SG4 predicts that the (10-10) surface of Sc3O in R-3c (6.4 Å film) has a density of states within about 0.2 eV of the Fermi level of 1.188 states/eV per atom. MACE-MPA-0 (machine-learned potential) predicts that monoclinic Rh2AgAuP4O16 in C2/m, No. 12 has a formation energy of -1.55 eV/atom. optB88-vdW predicts that the (11-20) surface of HfTi3As2P2 in P3m1 (7.1 Å film) (remark: doubtful) has a work function of 4.42 eV. PET-MAD-S 1.6 (machine-learned potential) predicts that trigonal WTiSi2C4 in P3m1, No. 156 (remark: doubtful: the cell is unstable against strain in DFT) has a bulk modulus of 196 GPa. PBEsol predicts that Ni substituting for Ag in PtAg3 in Pm-3m (1 in 24) has a substitution energy of 0.65 eV. PBEsol gives tetragonal Pt8Pd in I4/mmm, No. 139 (remark: without LO-TO splitting) a highest zone-center phonon frequency of 191 cm-1. PBEsol predicts that the (100) surface of YCuS2 in Pnma (6.6 Å film) has an ionization energy of 5.45 eV. r2SCAN+SOC predicts that Au at the Ag position (next to 4 Ag and 8 Pd) in monoclinic Pd4Ag3Cu in C2/m, No. 12 (1 in 12) has a density of states within about 0.4 eV of the Fermi level of 0.529 states/eV per atom. PBEsol predicts that Cr at the Hf position (site 1 of 2) in rhombohedral CaHf4S8 in R-3m, No. 166 (1 in 8) has a substitution energy of 2.75 eV. HISS gives the (10-11) face of trigonal Ac2S2Te in P-3m1, No. 164 (11.1 Å film) a calculated band gap of 1.82 eV. r²SCAN gives the neutral Te vacancy (site 1 of 2) in rhombohedral RhPd3Te6 in R3, No. 146 (30-atom cell) a density of states within about 0.4 eV of the Fermi level of 0.535 states/eV per atom. r²SCAN gives a neutral V vacancy in Nb4VC2N3 in Amm2 (50-atom cell, from the pure elements) a formation energy of 4.56 eV.